{"formula": "tetragonal AuMnY2C", "sg": "P4/mmm", "xc": "r2SCAN", "absorptive part ε2 of the interband dielectric function averaged from 800 to 2500 nm": 23}
{"formula": "monoclinic CdAgK2Br6", "sg": "P21/c", "xc": "r2SCAN+rVV10", "average Bader charge of K [e]": 0.86, "average Bader charge of Ag [e]": 0.68, "average Bader charge of Cd [e]": 1.06, "average Bader charge of Br [e]": -0.57}
{"formula": "rhombohedral Rh2Te3", "sg": "R-3c", "xc": "r2SCAN", "NN Rh–Te separation [Å]": 2.63}
{"formula": "tetragonal Ir2TiMg", "sg": "P4/mmm", "xc": "r2SCAN", "3d-projected electron count per Ti site in the occupied bands": 2.8, "occupied Ti 3d band center relative to the Fermi level [eV]": -3.57, "5d-projected electron count per Ir site in the occupied bands": 8.2, "occupied Ir 5d band center relative to the Fermi level [eV]": -3.56}